Simulation summary

Task: estimate the DD-PBE0 on HSE06 geometries result for B on N's site in h-BN (space group P63/mmc) (at the measured lattice, charge -1, spin 1/2, about C3v symmetry, nucleus: B with 3 N at 1.46 Å, 2.93 Å from the atom with the most spin, mean of 3 alike).
Answer: a_iso(¹¹B) 0.62 MHz, axial part b of the boron-11 hyperfine tensor (where A∥ = a + 2b) 0.85 MHz, ¹¹B quadrupolar coupling constant CQ 3.74 MHz and N↑ − N↓ in the atom's Voronoi cell 0.015 electrons